DFT-r2SCAN predicts that the orthorhombic Ge2Si2C(100) surface [Imm2, orthorhombic] (7.1 Å thick film) (remark: doubtful: the cells may differ in a second way, such as a distortion that only some of them made, so their differences needn't come from the stated change) has a near-Fermi-level density of states (DOS, window half-width ≈ 0.2 eV) of 0.220 states/eV per atom.